Calculations on Cu₅Pt (C2/m) with MACE-MPA-0 (machine-learned potential) yield a formation energy of -0.09 eV per atom.
Calculations on Li2HfMoO6 (R-3) with GGA-PBE (remark: doubtful: it includes the strain energy of another functional's geometry) yield a formation energy of -2.42 eV per atom.
Calculations on Lu₂CuNaO₄ (I4̄m2) with AM05 yield a formation energy of -2.51 eV per atom.
With MACE-MPA-0 (machine-learned potential), we obtain for Co₂AgNi (P4/mmm) a formation energy of 0.34 eV per atom.
Calculations on TaHfC₂ (P2/m) (ordered variant in P2/m) with SCAN (remark: doubtful: it includes the strain energy of another functional's geometry) yield a formation energy of -0.91 eV per atom.
Calculations on MgGaCH (P4/mmm) with GGA-PBEsol yield a formation energy of 0.39 eV per atom.
With GGA-PBE, we obtain for Zn2SeTe (P3m1) a formation energy of -0.55 eV per atom.
Calculations on L11 NiCu (R-3m) with LAK yield a formation energy of 0.06 eV per atom.
With PBE+D3(BJ), we obtain for SnIn (P6₃/mmc) a formation energy of 0.07 eV per atom.
With MACE-MPA-0 (machine-learned potential), we obtain for Ni₈MoV₃ (C2/m) a formation energy of -0.19 eV per atom.
Calculations on Hf4Ni7Ge6 (Im-3m) with r²SCAN yield a formation energy of -0.59 eV per atom.
Calculations on PbGe9 (R3m) with GGA-PBEsol yield a formation energy of 0.09 eV per atom.
Calculations on ordered Hf₀.₅Ti₀.₅SiO₄ (I4̄m2) with MACE-MPA-0 (machine-learned potential) yield a formation energy of -3.13 eV per atom.
Calculations on Al₃B₃N₄Sb₂ (Amm2) with SevenNet-l3i5 (machine-learned potential) (remark: doubtful: it includes the strain energy of another functional's geometry) yield a formation energy of -0.16 eV per atom.
Calculations on AlGa₂P₂As (P3m1) with PET-OMat-S (machine-learned potential) yield a formation energy of -0.44 eV per atom.
With AM05, we obtain for Au₃Fe₃O₈ (R32) (remark: doubtful: it includes the strain energy of another functional's geometry) a formation energy of -0.45 eV per atom.
Calculations on ordered TaTe₁.₅Se₀.₅ (P3m1) with LDA yield a formation energy of -0.45 eV per atom.
With LDA, we obtain for In₄C₂Ge (R3m) (remark: doubtful: it includes the strain energy of another functional's geometry) a formation energy of 0.85 eV per atom.
With LDA, we obtain for ordered LiTa₀.₅Nb₀.₅O₃ (R3) a formation energy of -3.01 eV per atom.
With PET-MAD-S 1.6 (machine-learned potential), we obtain for WTiCs₂I₆ (P3̄m1) a formation energy of -0.92 eV per atom.
With PET-OMAD-S (machine-learned potential), we obtain for ordered In₀.₅Ga₀.₅As₀.₅Sb₀.₅ (Pmm2) a formation energy of -0.14 eV per atom.
With GGA-PBEsol, we obtain for ordered Ga₀.₈Al₀.₂P (I4̄) (remark: doubtful: it includes the strain energy of another functional's geometry) a formation energy of -0.42 eV per atom.
With GGA-PBEsol, we obtain for NbTaSe₅ (Pm) (remark: doubtful: it includes the strain energy of another functional's geometry) a formation energy of -0.37 eV per atom.
Calculations on NiPdB₂ (Pmn2₁) with GGA-PBEsol yield a formation energy of -0.16 eV per atom.